Simulation summary

According to HSE06, Tl2SeBr4Cl2 [#139] has a calculated energy band gap of 2.39 eV.

At the HSE06 level, C18H26N4NiO4 [#2] shows a calculated energy band gap of 4.47 eV.

At the HSE06 level, BaPd2S4 [#11] shows a calculated energy band gap of 1.78 eV.

At the r2SCAN+rVV10 level, GeO2N [#6] shows a calculated energy band gap of 4.16 eV.

At the HSE06 level, Cu2Si2As3P [#5] shows a calculated energy band gap of 0.00 eV.

According to HSE06, Ba3SrCa2Mo2O12 [#115] has a calculated energy band gap of 3.44 eV.

According to r²SCAN, CaGe2S4 [#62] has a calculated energy band gap of 1.66 eV.

According to HSE06, CsBaSiO3(OH) [#4] has a calculated energy band gap of 5.34 eV.

At the HSE06 level, C7H8CuIN2O2 [P-1] shows a calculated energy band gap of 2.37 eV.

According to r²SCAN, Sr5Ga2Sn [#140] has a calculated energy band gap of 0.00 eV.

At the HSE06 level, C10H16CdN2O4S4 [#2] shows a calculated energy band gap of 5.39 eV.

According to HSE06, Ni2VSe4 [#12] has a calculated energy band gap of 0.00 eV.